{"formula": "decomposition of surface-bound CH3NH to surface-bound CH3N and hydrogen adatom on Ru(10-11)", "xc": "RPBE//rev-vdW-DF2", "remark": "not checked against measurements", "reaction energy with each species adsorbed separately [eV]": -0.74}
{"formula": "reaction Mo(CH2CHCH2)Cp(CO)2* → Mo(CH2CHCH2)Cp(CO)* + CO* on Mo(321)", "xc": "rev-vdW-DF2", "remark": "this method puts whole depositions too far uphill", "reaction energy with each species adsorbed separately [eV]": -0.70}